At the rev-vdW-DF2 level, adsorbed CH3CH2O on Mo(110) with preadsorbed Br at 5.3 atoms/nm² (periodic surface cell of 1.12 square nanometres) (remark: the layer rearranges into a higher form than its reference, and a lower one may exist) shows a shortest O–Mo bond length between adsorbate and surface of 2.08 Å, an intramolecular C–H bond length of the adsorbed species of 1.10 Å, an intramolecular C–C bond length of the adsorbed species of 1.51 Å and an intramolecular C–O bond length of the adsorbed species of 1.46 Å.